B3LYP-D4/C-PCM run on the fifth transition state in the aqueous cleavage of the Si-N bond of Si(NH2)3-NH2 (a cluster model of silicon nitride) by H3PO4 with H3O⁺, 3 further explicit waters, etchant at 1 mol/L, its parts already together, associative path; at this point: Si-N breaks finished: Si-N distance (bond to the leaving group) = 2.966 Å, magnitude of the imaginary frequency = 121 cm-1
DFT-r2SCAN run on 47-degree asymmetric boundary joining the (-1 0 1) and (0 0 -1) faces of two MnP-type NiSi grains (remark: not checked against measurements; may depend on the cell's size) finished: grain boundary energy = 0.76 J/m²